Task: estimate the LDA result for a sheet of PbTiO3 (remark: doubtful).
Answer: VBM depth below vacuum 5.2 eV

Task: estimate the HSE06 result for a sheet of WMoS4 (+2% biaxial strain in its plane).
Answer: VBM depth below vacuum 6.2 eV

Q: What does PBE+D3 give for a sheet of InSbTe3 (remark: doubtful)?
A: The VBM depth below vacuum is 4.9 eV.

Q: What does LDA give for a sheet of MgZnBr4 (on the lattice of MgCdBr4)?
A: The VBM depth below vacuum is 7.4 eV.

Q: What does PBE give for a sheet of PbO?
A: The VBM depth below vacuum is 4.6 eV.

Q: What does PBE give for a sheet of GeSn3O4?
A: The VBM depth below vacuum is 5.2 eV.

Q: What does PBE0@PBE give for a sheet of ZnO?
A: The VBM depth below vacuum is 6.2 eV.

Task: estimate the PW91 result for a sheet of GeSSe (remark: doubtful).
Answer: VBM depth below vacuum 6.1 eV

Q: What does HSE06@PBE give for a sheet of Sb2S3?
A: The VBM depth below vacuum is 6.2 eV.

Task: estimate the PBE result for a sheet of MoSeTe (+1.2% biaxial strain in its plane) (remark: doubtful).
Answer: VBM depth below vacuum 5.5 eV

Task: estimate the PBEsol result for a sheet of In5SbSe9 (remark: doubtful).
Answer: VBM depth below vacuum 5.6 eV

Q: What does LDA give for a sheet of SnS (+3.2% uniaxial strain along a shortest lattice vector, other dimensions held) (remark: doubtful: the k-points may have missed a band edge, or a crossing of bands)?
A: The VBM depth below vacuum is 4.9 eV.